DFT results

We ran DFT-r2SCAN on CuAu4Zn5 [P4/mmm] and found that its imaginary dielectric function ε_2 (interband only) at 0.5 eV is 83, its imaginary dielectric function ε_2 (interband only) at 0.75 eV is 33, its imaginary dielectric function ε_2 (interband only) at 1 eV is 13, its imaginary dielectric function ε_2 (interband only) at 1.25 eV is 7.3, its imaginary dielectric function ε_2 (interband only) at 1.5 eV is 5.3 and its imaginary dielectric function ε_2 (interband only) at 2 eV is 8.1.
When TaPtGe [Pnma] is calculated with DFT-r2SCAN, the mean imaginary dielectric constant ε₂ due to interband transitions at wavelengths of 800 to 2500 nm is 28.